Computed values

magnesium- and titanium-codoped wurtzite Al$_{0.75}$Sc$_{0.25}$N, with 8.33% and 8.33% of cation sites occupied, respectively, zero external stress, random alloy modelled by one Al$_{28}$Sc$_{12}$Ti$_4$Mg$_4$N$_{48}$ SQS, no domain walls by LDA (remark: not checked against measurements) => elastic stiffness coefficient c11 (Voigt notation) 302 GPa, elastic stiffness coefficient c12 (Voigt notation) 157 GPa, elastic stiffness coefficient c13 (Voigt notation) 140 GPa, elastic stiffness coefficient c33 (Voigt notation) 172 GPa, elastic stiffness coefficient c44 (Voigt notation) 101 GPa
polar orthorhombic (Pca21) HfO$_2$ with Ca on 3.12% of the cation sites and compensating vacancies on 1.56% of the O sites, (111)-oriented film, ε = -1% (biaxial), one Hf$_{31}$CaO$_{63}$ special quasirandom structure, monodomain, x1 along the long cell axis, x3 along P referenced to fluorite by r²SCAN (remark: not checked against measurements) => elastic stiffness coefficient c11 (Voigt notation) 402 GPa, elastic stiffness coefficient c22 (Voigt notation) 407 GPa, elastic stiffness coefficient c33 (Voigt notation) 404 GPa, elastic stiffness coefficient c23 (Voigt notation) 136 GPa, elastic stiffness coefficient c13 (Voigt notation) 124 GPa, elastic stiffness coefficient c12 (Voigt notation) 158 GPa
polar orthorhombic (Pca21) Hf$_{0.5}$Zr$_{0.5}$O$_2$ with Ho on 6.25% of the cation sites and compensating vacancies on 1.56% of the O sites, at zero stress, single quasirandom Hf$_{15}$Zr$_{15}$Ho$_2$O$_{63}$ supercell without domain walls, tensor axes: 1 long axis, 3 along P (P = 0 in fluorite) by r²SCAN (remark: not checked against measurements) => elastic stiffness coefficient c11 (Voigt notation) 354 GPa, elastic stiffness coefficient c22 (Voigt notation) 384 GPa, elastic stiffness coefficient c33 (Voigt notation) 382 GPa, elastic stiffness coefficient c23 (Voigt notation) 127 GPa, elastic stiffness coefficient c13 (Voigt notation) 108 GPa, elastic stiffness coefficient c12 (Voigt notation) 140 GPa
polar orthorhombic (Pca21) HfO$_2$ with Ba on 3.12% of the cation sites and compensating vacancies on 1.56% of the O sites, (001)-oriented film, ε = +3% (biaxial), one Hf$_{31}$BaO$_{63}$ special quasirandom structure, monodomain, x1 along the long cell axis, x3 along P referenced to fluorite by PBEsol (remark: not checked against measurements) => elastic stiffness coefficient c11 (Voigt notation) -6 GPa, elastic stiffness coefficient c22 (Voigt notation) 280 GPa, elastic stiffness coefficient c33 (Voigt notation) 280 GPa, elastic stiffness coefficient c23 (Voigt notation) 60 GPa, elastic stiffness coefficient c13 (Voigt notation) -31 GPa, elastic stiffness coefficient c12 (Voigt notation) -45 GPa